bare (0001) surface of α-Al2O3, C atom (in C4H12NSi; bonded to 2 H, N and C; one of 2 alike) of reacted SiH3(NEt2) (split into C4H12NSi (on Al and O) and H (on Al)), coverage 0.73 × 10¹⁴ cm⁻²
functional: r2SCAN+rVV10
remark: other products may be lower
bond length C-H: 1.09 Å
bond length C-N: 1.50 Å
bond length C-C: 1.52 Å
height above the adsorbate-free surface's top heavy atom: 2.8 Å

bare NiAl(110), C atom (in C2H6ClSi; bonded to 3 H and Si; one of 2 alike) of reacted SiMe2Cl2 (split into C2H6ClSi (on Al and Ni) and Cl (on Al and Ni)), coverage 1.08 per nm²
functional: r2SCAN+rVV10
remark: other products may be lower
bond length C-H: 1.09 Å
bond length C-Si: 1.88 Å
height above the adsorbate-free surface's top heavy atom: 3.2 Å

(-111)-oriented monoclinic HfO2 after surface hydroxylation (2.3 × 10¹⁴ terminal and 2.3 × 10¹⁴ bridging OH groups/cm²), C atom (bonded to 2 H and 2 C) of intact adsorbed EtCOOH, coverage 0.76 × 10¹⁴ cm⁻²
functional: r2SCAN+rVV10
remark: at best metastable, as a reacted form is lower
bond length C-H: 1.09 Å
shortest bond length C-C: 1.50 Å
longest bond length C-C: 1.53 Å
height above the adsorbate-free surface's top heavy atom: 2.6 Å

clean W(110), C atom (in C10H10Hf; bonded to H, 2 C and Hf, and to W of the surface) of reacted HfCp2Me2 (split into C10H10Hf (on W) and 2 × CH3 (on W)), coverage 0.88 × 10¹⁴ cm⁻²
functional: r2SCAN+rVV10
remark: other products may be lower
bond length C-H: 1.11 Å
bond length C-C: 1.42 Å
bond length C-Hf: 2.44 Å
bond length C-W (to the surface): 2.73 Å
height above the adsorbate-free surface's top heavy atom: 2.9 Å